First-principles data

c-BAs, Si_B-Be_B, charge 0, atom: Be with 4 As at 2.13 Å, part of the defect
functional: r2SCAN ΔSCF
remark: such values missed their lab check, which had only other elements; one k-point can split like atoms by about 0.3 eV
Be 1s BE shift referenced to the beryllium-on-boron defect with charge -1: 0.50 eV

wurtzite BeO (P63mc), H_i-Li_Be, charge 0, atom: Be with 4 O at 1.62 to 1.72 Å and 1 Li at 2.16 Å, 2.2 Å from the defect
functional: r2SCAN ΔSCF
remark: such values missed their lab check, which had only other elements
change in beryllium 1s binding energy from its perfect-crystal value: -0.11 eV